formula & symmetry & system & method & result \\
\hline
SrIrO₃ on the AO termination of BaZrO₃ (strain ε = −2%) & - & - & LDA & dead-layer EOT 0.336 Å of SiO₂ \\
Sr₃SnSe₄ & I4₁32 & - & r2SCAN+rVV10 & atomic volume 29.7 Å³ per atom \\
Si: silicon with 3 Cu added and 1 Si removed, in charge state +1, structure b9b547 & - & - & PBEsol & energy change from the start -1.04 eV \\
HfPdAs & P6̄2m & - & r2SCAN meta-GGA & atomic volume 17.0 Å³ per atom \\
CaLa4N4H & I4/m & (001) surface & r2SCAN+rVV10 & surface energy γ 0.84 J/m^2 \\
BaSrPd2 & Fm-3m & (110) surface & r2SCAN meta-GGA & vacuum work function 2.48 eV \\
CaMg₂Al₂₀ & P3m1 & - & r2SCAN meta-GGA & atomic volume 17.4 Å³ per atom \\
K₂Pt₂Sn & Immm & - & DFT (PBE) & total magnetic moment per atom 0.00 μB per atom \\